We ran r2SCAN on rhombohedral BiAg2NaCl6 [R3] and found that its D_calc is 4.203 g/cc, its mean NN distance is 2.685 Å, its cell length a is 6.968 Å, its cell length c is 18.61 Å and its mean nearest-neighbour (NN) distance of chlorine for a coordination number of 4 is 2.781 Å.
We ran r2SCAN on SnTa2O6 [C2/c] and found that its D_calc is 8.201 g/cc, its mean NN distance is 1.932 Å, its cell length a is 17.26 Å, its length of lattice vector b is 4.870 Å, its cell length c is 5.556 Å and its β (conventional cell) is 91.38 deg.
When cubic PtCuMnSc [F-43m] is calculated with r2SCAN, the D_calc is 9.407 g/cc, the mean NN distance is 2.739 Å, the cell length a is 6.326 Å and the average distance from the Cu site to its 8 nearest neighbors is 2.739 Å.
When rhombohedral CoF3 [R-3c] is calculated with r2SCAN, the D_calc is 4.106 g/cc and the mean NN distance is 1.915 Å. In experiments on it, the density is 3.88 g/cm³ (hexagonal).
We ran r2SCAN on tetragonal Cd2TlLiF4Cl2 [I4mm] (at 1 gigapascals) and found that its D_calc is 4.861 g/cc, its mean NN distance is 2.231 Å and its average distance from the Li site to its 4 nearest neighbors is 1.964 Å.
We ran r2SCAN on Sc2InY2N5 [C2/m] and found that its D_calc is 5.791 g/cc, its mean NN distance is 2.282 Å, its cell length a is 11.05 Å, its length of lattice vector b is 3.339 Å, its cell length c is 8.116 Å and its β (conventional cell) is 120.0 deg.
We ran r2SCAN on TiWIrAl3 [Amm2] and found that its D_calc is 9.425 g/cc, its mean NN distance is 2.623 Å, its cell length a is 4.180 Å, its length of lattice vector b is 3.496 Å, its cell length c is 12.17 Å and its average distance from the Ir site to its 12 nearest neighbors is 2.761 Å.
We ran r2SCAN on orthorhombic WTa2CO2 [Amm2] and found that its D_calc is 14.64 g/cc, its mean NN distance is 2.205 Å, its cell length a is 3.037 Å, its length of lattice vector b is 2.875 Å, its cell length c is 15.32 Å and its average distance from the O site to its 6 nearest neighbors is 2.300 Å.